Calculated properties

Ca3Pt4Zn7 in P-1, Al substituting for Zn (next to 3 Pt and 5 Zn), 1 in 14 | r2SCAN meta-GGA | density of electronic states g(E) within roughly 0.4 eV on either side of the Fermi level: 0.369 states/eV per atom
NiCo2Ir in P4/mmm, no. 123, manganese atom occupying a cobalt lattice site, x_Mn = 25% | r2SCAN meta-GGA | c: 3.680 Å | mean dopant-site bond length (CN = 12): 2.576 Å | change in cell volume per atom: 1.851 %